compound & space group & functional & enthalpy of formation [eV atom⁻¹] \\
\hline
LaCu7O12 & Im-3 & r2SCAN+U & -0.98 \\
hexagonal La$_2$Al$_3$Si & P6/mmm, No. 191 & r²SCAN & -0.64 \\